First-principles data

Task: estimate the PET-MAD-S 1.6 (machine-learned potential) result for CuZnGaSb2 (Pmmm).
Answer: shear modulus (VRH average) 11.06 GPa, modulus of elasticity (Hill average) 31.31 GPa, Poisson's ratio (Voigt–Reuss–Hill average) 0.415, polycrystalline longitudinal elastic wave velocity v<sub>l</sub> 3.320 km s⁻¹, transverse elastic wave velocity in the polycrystal 1.264 km s⁻¹ and elastic Debye temperature θ<sub>D</sub> 154.2 K

Q: What does PET-OMAD-S (machine-learned potential) give for barium hydride chloride (BaHCl) (No. 194)?
A: The lowest q = 0 optical phonon frequency ν<sub>opt</sub> (minus sign if imaginary) is 64.42 cm^-1.